Computed values

## BN [No. 216], Ti on the B site, charge -1, spin 1, about Td symmetry, nucleus: B with 4 N at 1.56 to 1.57 Å, 3.61 Å from the atom with the most spin, mean of 6 alike
HSE results
remark: in a test radical the isotropic part was over 25% off the all-electron value
A(¹¹B) principal value (smallest in magnitude): -0.42 MHz
intermediate-magnitude principal value of the ¹¹B hyperfine tensor: -0.44 MHz
largest-magnitude principal value of the ¹¹B hyperfine tensor: 1.23 MHz
core-polarization correction to the ¹¹B Fermi-contact hyperfine coupling: 0.01 MHz